HSE06 on r2SCAN geometries predicts that an O atom (bonded to 3 In at 2.08 to 2.12 Å) in amorphous In-Ga mixed oxide with a molar In-to-Ga ratio of 3:1 (defect-free, quenched sample 5) (remark: such values missed their lab check; a learned potential made the glass) has a ¹⁷O C_Q of 4.20 MHz.
r2SCAN ΔSCF gives C_O–Hf_Ga in beta-Ga₂O₃ (C2/m, #12) (charge -1, on the Ga site with 6 O at 1.94 to 2.08 Å and the O site with 4 Ga at 1.87 to 2.08 Å, atom: Ga with 1 C at 1.92 Å and 5 O at 1.93 to 2.48 Å, 1.9 Å from the defect) (remark: such values missed their lab check, which had only other elements) a Ga 2p binding energy shift with respect to the corresponding site in the pristine bulk of -1.08 eV, a Ga 2p core-level shift with respect to the site-averaged pristine bulk value of -1.12 eV, an initial-state contribution to the Ga 2p core-level shift relative to the same site in the perfect crystal of -0.73 eV and a final-state contribution to the Ga 2p core-level shift relative to the same site in the perfect crystal of -0.35 eV.